Simulation summary

With HSE06-D3(BJ) on r2SCAN+rVV10 geometries, we obtain for a SnS2 monolayer on a polar CuGaP2Se6 monolayer (polar layer strained to fit √3×√3 on 1×1 cells rotated by 30°, upon reversing its dipole from pointing away from SnS2 to pointing toward it) (remark: not checked against measurements; probably too large, from the D3 term) an energy difference per unit area (final minus initial) of -2.79 meV/Å². Calculations on a monolayer of BN atop a polar Ga2Se3 monolayer isostructural with α-In2Se3 (√7×√7 on √3×√3 cells, rotated by 11°, the polar layer strained to fit, as the polar layer's dipole switches from away from BN to toward it) with optB86b-vdW (remark: not checked against measurements; sensitive to the choice of valence shells) yield an energy difference per unit area (final minus initial) of 0.42 meV/Å². Calculations on a BN monolayer on a polar CuBiP2Se6 monolayer (polar layer strained to fit √7×√7 on 1×1 cells rotated by 19°, upon reversing its dipole from pointing away from BN to pointing toward it) with rev-vdW-DF2 (remark: not checked against measurements; sensitive to the choice of valence shells) yield an energy difference per unit area (final minus initial) of -0.69 meV/Å².